First-principles data

the gas-phase dissociative electron attachment e⁻ + phenol → Ph⁻ + OH by ωB97M-V//ωB97X-D3(BJ) (remark: not checked against measurements) => thermochemical threshold energy at 0 K 3.66 eV
electron-induced heterolytic cleavage of an isolated C2H2 molecule into CH⁺ and CH⁻ ions, parent molecule: acetylene by PBE0-D3(BJ)//ωB97X-D3(BJ) (remark: not checked against measurements) => thermochemical threshold energy at 0 K 19.55 eV
gas-phase dissociative ionization e⁻ + TeH(NEtMe) → TeH + NEtMe⁺ (rearranged) + 2 e⁻ by ωB97M-V//ωB97X-D3(BJ) (remark: not checked against measurements) => thermochemical threshold energy at 0 K 6.78 eV
gas-phase dissociative electron attachment e⁻ + AlH2(NEtMe2) → AlH(NEtMe2) + H⁻ by B2GP-PLYP-D3(BJ)//ωB97X-D3(BJ) (remark: not checked against measurements) => thermochemical threshold energy at 0 K 1.97 eV
the gas-phase dissociative electron attachment e⁻ + FeCpCl(CO) → FeCpCl⁻ + CO by r²SCAN-D4//ωB97X-D3(BJ) (remark: not checked against measurements; a ground state's spin is unsure) => thermochemical threshold energy at 0 K -0.25 eV
the gas-phase dissociative electron attachment e⁻ + TaCl3Br → TaCl2Br⁻ + Cl by r²SCAN-D4//ωB97X-D3(BJ) (remark: not checked against measurements) => thermochemical threshold energy at 0 K 3.08 eV
the gas-phase ion-pair formation e⁻ + Ir(CNMe) → Ir⁺ + CNMe⁻ (as loosely held pieces) + e⁻, CNMe: methyl isocyanide by ωB97M-V//ωB97X-D3(BJ) (remark: not checked against measurements; a ground state's spin is unsure) => thermochemical threshold energy at 0 K 11.61 eV
dissociation of an isolated GaCl3(CO) molecule into GaCl2(CO) and Cl⁻ upon capture of a free electron by ωB97M-V//ωB97X-D3(BJ) (remark: not checked against measurements) => thermochemical threshold energy at 0 K 0.66 eV
dissociative electron capture by gaseous GeF2Cl2 to give GeFCl2⁻ and atomic fluorine by ωB97M-V//ωB97X-D3(BJ) (remark: not checked against measurements) => thermochemical threshold energy at 0 K 1.26 eV
gas-phase ion-pair formation e⁻ + IrCp(C4H6) → Ir(C4H6)⁺ + Cp⁻ + e⁻, ligand: butadiene by B2GP-PLYP-D3(BJ)//ωB97X-D3(BJ) (remark: not checked against measurements) => thermochemical threshold energy at 0 K 10.07 eV
gas-phase dissociative ionization e⁻ + SnCl4(OMe2) → SnCl3(OMe2) + Cl⁺ + 2 e⁻ by ωB97M-V//ωB97X-D3(BJ) (remark: not checked against measurements) => thermochemical threshold energy at 0 K 16.46 eV
electron attachment to an isolated Al(SiH3)Cl molecule with dissociation into neutral AlCl and the SiH3⁻ anion by PBE0-D3(BJ)//ωB97X-D3(BJ) (remark: not checked against measurements) => thermochemical threshold energy at 0 K -0.15 eV
electron-induced cleavage of a free CH2FCHF2 molecule into neutral CHF2, the CH2F⁺ fragment ion and 2 outgoing electrons, parent molecule: 1,1,2-trifluoroethane by r²SCAN-D4//ωB97X-D3(BJ) => thermochemical threshold energy at 0 K 12.89 eV
gas-phase dissociative ionization e⁻ + 1,4-C6H4F2 → C6H4F⁺ (SMILES Fc1cc[c]cc1) + F + 2 e⁻, parent molecule: 1,4-difluorobenzene by PBE0-D3(BJ)//ωB97X-D3(BJ) => thermochemical threshold energy at 0 K 13.95 eV
Cl-atom loss on electron ionization of gaseous ClNO (products: NO⁺ + Cl + 2 e⁻) by r²SCAN-D4//ωB97X-D3(BJ) (remark: not checked against measurements) => thermochemical threshold energy at 0 K 11.49 eV
the gas-phase dissociative electron attachment e⁻ + GeMe2F → GeMeF + CH3⁻ by ωB97M-V//ωB97X-D3(BJ) (remark: not checked against measurements) => thermochemical threshold energy at 0 K 1.53 eV